First-principles data

| compound | method | remark | result |
|---|---|---|---|
| amorphous Mo54B30Ti10W6 | r2SCAN meta-GGA | a learned potential made the glass | density 8.985 g/cm³; mean bond length 2.661 Å; formation energy -0.0542 eV/atom |
| a-As–Te–Se (40 at.% As, 33 at.% Te and 27 at.% Se) | r²SCAN+rVV10 | a learned potential made the glass | density 4.987 g/cm³; Young's modulus 17.0 GPa; mean coordination 2.42; mean bond length 2.554 Å; formation energy 0.0504 eV/atom |
| amorphous lanthanum tantalum zirconium oxide (Ta/(La+Ta+Zr) = 0.14, Zr/(La+Ta+Zr) = 0.08) | r²SCAN+rVV10 | a learned potential made the glass | density 6.463 g/cm³; Young's modulus 86.4 GPa; mean coordination of the cations 6.53; mean bond length 2.387 Å; formation energy -3.63 eV/atom |
| a-GeSiS (atomic ratio Ge:Si:S = 50:20:30) | r²SCAN+rVV10 | a learned potential made the glass | density 3.755 g/cm³; Young's modulus 64.2 GPa; mean coordination 3.38; mean bond length 2.367 Å; formation energy -0.0892 eV/atom |
| Zr–Cu–Ti–Si amorphous alloy (52 at.% Zr, 28 at.% Cu, 5 at.% Ti and 15 at.% Si) | r2SCAN meta-GGA | a learned potential made the glass | density 6.553 g/cm³; mean coordination 12.0; mean bond length 2.950 Å; formation energy -0.257 eV/atom |
| amorphous Si58Ge30Zr12 oxide | r²SCAN+rVV10 | a learned potential made the glass | density 2.984 g/cm³; Young's modulus 56.4 GPa; mean coordination of the cations 4.12; mean bond length 1.714 Å; formation energy -2.65 eV/atom |
| amorphous Si73La27 oxynitride with 71% N | r²SCAN+rVV10 | a learned potential made the glass | density 4.159 g/cm³; Young's modulus 137 GPa; mean coordination of the cations 4.73; mean bond length 2.056 Å; formation energy -1.84 eV/atom |
| a-TiGeAlOx (Ti:Ge:Al = 49:34:17) | r²SCAN+rVV10 | a learned potential made the glass | density 3.860 g/cm³; Young's modulus 96.4 GPa; mean coordination of the cations 4.90; mean bond length 1.861 Å; formation energy -2.71 eV/atom |
| a-TaBiTiGeOx (Ta:Bi:Ti:Ge = 56:27:12:5) | r²SCAN+rVV10 | a learned potential made the glass | density 7.511 g/cm³; Young's modulus 81.7 GPa; mean coordination of the cations 5.67; mean bond length 2.063 Å; formation energy -2.66 eV/atom |
| Fe–Co–Si–B amorphous alloy (52 at.% Fe, 20 at.% Co, 5 at.% Si and 23 at.% B) | r2SCAN meta-GGA | a learned potential made the glass | density 7.333 g/cm³; mean coordination 12.0; mean bond length 2.434 Å; formation energy -0.0288 eV/atom |
| Fe–Cr–B amorphous alloy (78 at.% Fe, 6 at.% Cr and 16 at.% B) | r2SCAN meta-GGA | a learned potential made the glass | density 7.339 g/cm³; mean coordination 12.3; mean bond length 2.507 Å; formation energy 0.0856 eV/atom |
| amorphous Hf75Sc20Si5 oxynitride with 50% N | r²SCAN+rVV10 | a learned potential made the glass | density 8.658 g/cm³; Young's modulus 160 GPa; mean coordination of the cations 5.68; mean bond length 2.122 Å; formation energy -2.68 eV/atom |
| amorphous Ga29In29Sn29Zn13 oxide | r²SCAN+rVV10 | a learned potential made the glass | density 6.296 g/cm³; Young's modulus 115 GPa; mean coordination of the cations 5.30; mean bond length 2.043 Å; formation energy -1.82 eV/atom |
| amorphous Zr51Bi29Nb20 oxide | r²SCAN+rVV10 | a learned potential made the glass | density 6.381 g/cm³; Young's modulus 93.6 GPa; mean coordination of the cations 6.09; mean bond length 2.152 Å; formation energy -2.91 eV/atom |
| a-TiBiOx (Ti:Bi = 68:32) | r²SCAN+rVV10 | a learned potential made the glass | density 5.853 g/cm³; Young's modulus 87.5 GPa; mean coordination of the cations 5.69; mean bond length 2.078 Å; formation energy -2.76 eV/atom |
| a-As–Se–S (5 at.% As, 90 at.% Se and 5 at.% S) | r²SCAN+rVV10 | a learned potential made the glass | density 4.083 g/cm³; Young's modulus 11.0 GPa; mean coordination 2.05; mean bond length 2.353 Å; formation energy 0.0821 eV/atom |